Computed values

crystal & space group & theory & imaginary part of the interband dielectric function at 3 eV & imaginary part of the interband dielectric function at 5 eV \\
\hline
tetragonal BiPt$_9$Sc$_2$ & P4/mmm, no. 123 & r2SCAN & 25 & 8.7 \\